Calculated properties

Compound, Space group, System, Functional, Remark, Result
Ba2Mg2P2O, I4/mmm, -, HSE06, without LO-TO splitting, highest phonon wavenumber at q = 0 (without LO–TO splitting) 411 1/cm
Y2AsTe, R3m, -, SCAN+rVV10, -, cell volume per atom 26.8 Å³/atom
LuSb2O4Cl, P4/mmm, +2.4% biaxial strain parallel to (100), LDA, -, calculated bandgap energy 0.81 eV
Au3In, Pmmn, "biaxially strained by +1.5% in the (001) plane, cell otherwise fixed", PBEsol, -, D(E) averaged from about 0.2 eV below to about 0.2 eV above EF 0.321 states/eV per atom; mean in-plane stress (negative in compression) 4.234 GPa